Computed values

Task: estimate the r2SCAN result for MnAlOsO6 (space group P-42_1m).
Answer: computed band gap Eg 0.2 eV

Task: estimate the PBEsol result for K5Sr3Nb4Mo4O24 (space group C2).
Answer: computed band gap Eg 0.0 eV

Q: What does r2SCAN give for SrRu2SiBi2 (space group P4/nmm)?
A: The computed band gap Eg is 0.0 eV.

Task: estimate the r²SCAN+rVV10 result for Ga2TaSe5 (space group Pc).
Answer: computed band gap Eg 0.2 eV

Q: What does r²SCAN+U give for dimolybdenum pentoxide (space group P4/n)?
A: The computed band gap Eg is 0.3 eV.

Task: estimate the r²SCAN+rVV10 result for Ta2NiO4Se2 (space group Pm).
Answer: computed band gap Eg 0.0 eV

Q: What does HSE06 give for rock salt lanthanum monoarsenide (space group Fm-3m)?
A: The computed band gap Eg is 0.0 eV.

Q: What does r²SCAN+U give for Ni3NbO6 (space group Pbcn)?
A: The computed band gap Eg is 0.8 eV.

Task: estimate the r2SCAN result for MnCoSn (space group Cmcm).
Answer: computed band gap Eg 0.0 eV

Task: estimate the r²SCAN+U result for MnFeVO5 (space group Pnma).
Answer: computed band gap Eg 1.5 eV

Q: What does r2SCAN give for Bi6IrO12 (space group R3)?
A: The computed band gap Eg is 0.0 eV.

Q: What does DD-r²SCANH with spin-orbit coupling give for Mg2NbN3 (space group Amm2)?
A: The computed band gap Eg is 3.4 eV.